Computed values

[r2SCAN meta-GGA] Sr2CuZn4Ge3 [P-4m2]: reflectance (450 nm) = 51 %, reflectance (550 nm) = 51 %, reflectance (633 nm) = 47 %, reflectance (650 nm) = 47 %